First-principles data

When hexagonal KZnN (P63/mmc) is calculated with r²SCAN+rVV10, the modulus of rigidity is 43.6 GPa and the E is 108 GPa.